Simulation summary

| compound | space group | case | theory | remark | result |
|---|---|---|---|---|---|
| Fe$_3$Ni$_2$Pd$_2$Pt | Cm, monoclinic | neutral Ni vacancy (V$_{\mathrm{Ni}}$), 32-atom supercell, elemental reference states | mBEEF | doubtful: it includes the strain energy of another functional's geometry | defect formation energy 1.60 eV |
| CuSc$_6$Te$_2$ | P-62m, hexagonal | - | MACE-MPA-0 (machine-learned potential) | - | volume 22.1 Å³ per atom |
| AgCa$_2$MoO$_6$ | C2/m, monoclinic | - | rMS-RPBEl | doubtful: it includes the strain energy of another functional's geometry | energy of formation -1.86 eV per atom |
| Al$_5$W | P6$_3$22, hexagonal | W-site Re (Re$_{\mathrm{W}}$), on 1 of 6 sublattice sites | LAK | doubtful: it includes the strain energy of another functional's geometry | substitution energy -0.49 eV |